## amorphous SiO2 at a free-OH density of 1.4 nm⁻², ligand transfer O* + PF5 → O-PF4* + F*, which hands F to a top Si atom (originally bonded to 4 O), 1.45 nm² cell
r²SCAN+rVV10 results
remark: one patch of a glass that a learned potential made; other bonds change too; the site is in a strained three-membered ring; the surface is metastable, as it has a lower form
d(F–Si) of the new bond in the product: 1.58 Å
d(P–O) of the new bond in the product: 1.55 Å